First-principles data

C16H8N2 (P-1, no. 2) (external pressure of 2 GPa) was studied in LDA, where its m_e* equals 1.76 mₑ.

Within LDA, HfS4Se6Sn4 (P3m1, no. 156) (using the Sn4GeS4Se6 cell parameters) is found to have a m_e* of 0.40 mₑ.